Computed values

| crystal | symmetry | system | functional | quantum efficiency at 355 nm [%] | bandwidth-efficiency product [GHz] |
|---|---|---|---|---|---|
| ordered Mg<sub>0.75</sub>Zn<sub>0.25</sub>S | Pmn2<sub>1</sub> | wavelength: 355, thickness: 2000, diameter: 50, bias: 3, gap: HSE06, bands: semilocal | a photodiode's simulation (drift-diffusion, with HSE06's gap and AMSET on r2SCAN's bands) | 0.00 | 0.00 |